HSE03 gives the (100) surface of BaSnNb2O8 (C2/m) (4.5 Å film) a theoretical band gap Eg of 2.97 eV. HISS gives the Ti-Cu-Ag compound Ti4CuAg5 (Amm2) a theoretical band gap Eg of 0.00 eV. WC predicts that the Br_Te defect in zirconium vanadium telluride Zr6VTe2 (P-62m) (25% Br-doped) has an average DOS within approximately ±0.4 eV of the Fermi level of 0.960 states/eV per atom. DFT-LDA predicts that the Ge_Bi defect in Mg-Ag-Bi compound MgAgBi (P4/nmm) (substitution level 1/8) has an average DOS within approximately ±0.4 eV of the Fermi level of 0.243 states/eV per atom. GGA-PBEsol predicts that the N_O defect (site 4 of 4) in hafnium tin oxide HfSn3O8 (P2) (substitution level 1/16) has a substitution energy of 4.58 eV. r²SCAN+rVV10 gives the lead tin selenide PbSnSe2 (Cmmm) a volume of 27.8 Å3/atom. vdW-DF2 predicts that Mg4NiO5 (C2/m) (remark: doubtful: it includes the strain energy of another functional's geometry) has a heat of formation of -2.70 eV/atom. WC gives the (1 0 0) face of Mg5Se4Te (I-4m2) (film thickness 8.6 Å) an electron affinity of 3.25 eV.